r2SCAN, for the best-conducting or the mean polarisation run on Cu2Si2Sr (space group I4/mmm) finished: energy of the lowest-lying plasmon mode for the most conducting or the mean polarization = 14.39 eV
HSE06 hybrid DFT run on Cu2Li2Na2Se3 (space group Immm) finished: mean atomic volume = 18.5 Å3/atom
Boltzmann equation in PET-MAD, on a structure that the potential relaxed and DFT didn't run on Ba3N2O3W (space group I4cm), temperature: 300 finished: fractional contribution of the wave-like channel to κ_ph at room temperature from the BTE using a machine-learning potential (MLP) = 39 %, four-phonon scattering fraction for heat-carrying phonons at room temperature (BTE, MLIP) = 21 %, MFP below which phonons contribute 50% of κ_lat at room temperature (ML potential, BTE) = 5.4 nm
r2SCAN+rVV10 run on thallium monotelluride (space group R-3m) finished: mass density = 7.40 g/cm3, signed distance to the hull of all other phases (positive above) = 163 meV per atom, cohesion energy = 2.54 eV atom⁻¹, electronic DOS g(E_F) = 0.12 per eV per atom [measured: TlTe (tetragonal, I4/mcm): density = 8.42 g/cm³]
r2SCAN+rVV10 run on Cl4NaOTa (space group C2) finished: total magnetic moment per atom = 0.00 μ_B/atom
DFT-LDA run on Ir2TcW (space group Pmm2), compare: structure finished: LDA equilibrium volume = 14.08 Å3/atom, formation energy in the local density approximation = -0.353 eV atom⁻¹
r2SCAN meta-GGA run on Lu2Pt (space group I4/mmm) finished: calculated bandgap energy = 0.00 eV
r2SCAN meta-GGA run on B3LuO8Si (space group P21/c) (remark: with a line 99% as strong at 967 cm⁻¹) finished: frequency of the most intense IR-active phonon from 770 to 1250 cm⁻¹ = 854 1/cm